Simulation summary

| Formula | Case | Functional | Remark | Result |
|---|---|---|---|---|
| hydroxylated α-Al2O3(0001), with 15.3 bridging OH per nm² | Cl atom (in AlClHO; bonded to Al; accepting an H bond from O) of the adsorbed product of the step O-AlCl2* + H2O → O-AlCl(OH)* + HCl (earlier: AlCl3 monomer binds at O-H and loses Cl as HCl), coverage 0.73 per nm² | HSE06 ΔSCF on r²SCAN+rVV10 geometries | its lab check passed, but had no case like this; the product may have lower forms | Cl 2p3/2 XPS binding energy referred to the vacuum level of the surface before adsorption and calibrated to a single measured peak 202.38 eV |
| bare Ru(0001) | Cl atom (bonded to 3 Ru of the surface; one of 2 alike) of the adsorbed product of the step WCl4* → WCl3* + Cl* (earlier: WCl5 dissociates at its bond to Cl), coverage 0.99 per nm² | RPBE ΔSCF on r²SCAN+rVV10 geometries | its lab check passed, but had no case like this; the product may have lower forms | Cl 2p3/2 XPS peak position on a Fermi-referenced binding-energy scale calibrated with one measured line 198.92 eV |